| crystal | functional | remark | reaction energy (electronic) [eV] | Gibbs free energy of reaction at 200 °C and 1 bar partial pressure of each gas [eV] | Gibbs free energy of reaction at 300 °C and 1 bar partial pressure of each gas [eV] | Gibbs free energy of reaction at 400 °C and 1 bar partial pressure of each gas [eV] |
|---|---|---|---|---|---|---|
| reaction MoCl4(g) + N2H4(g) → Mo(s) + N2(g) + 4 HCl(g) | rev-vdW-DF2 | this method missed its lab check, putting depositions too far uphill | 0.26 | -1.98 | -2.36 | -2.73 |